First-principles data

| compound | space group | system | theory | remark | result |
|---|---|---|---|---|---|
| Ag4Y3SbO4S4 | I4mm | - | vdW-DF-cx | doubtful: it includes the strain energy of another functional's geometry | formation energy -1.87 eV per atom |
| Al5As2NSb2 | Cm | P = 1 GPa | r2SCAN | - | lattice constant a 6.822 Å; lattice constant b 4.065 Å; lattice constant c 16.50 Å; density 3.974 g/cm³; mean distance to the nearest neighbour 2.307 Å; shortest distance from Sb to its first shell of neighbours 2.560 Å |
| CdHgS3Zn | P3m1 | - | MACE-MPA-0 (machine-learned potential) | - | bulk modulus 53 GPa |
| Cl6CrMg | R-3 | - | PBEsol | - | density 2.905 g/cm³; mean distance to the nearest neighbour 2.305 Å; lattice constant a 5.967 Å; lattice constant c 16.07 Å; mean distance from the Cl site to its 2 nearest neighbours 2.388 Å |
| Ca4HgTe4S | Immm | - | PBEsol | - | formation energy -1.34 eV per atom |
| AgAlGeS4 | I-4 | - | PBEsol | - | volume 21.9 Å³ per atom |
| Pt7Ni | Fm-3m | - | PBEsol | - | density of states within about 0.2 eV of the Fermi level 1.668 states/eV per atom; spin polarisation near the Fermi level -25.79 %; shear modulus (Hill average) 86.11 GPa; Young's modulus (Hill average) 234.2 GPa; elastic constant C11 367.0 GPa; elastic constant C12 234.0 GPa |
| AgInSe2 | R-3m | uniaxial [11-20] strain of +2% | PET-OMAD-S (machine-learned potential) | - | energy relative to the unstrained cell 1.662 meV/atom; uniaxial stress, positive in tension 1.253 GPa |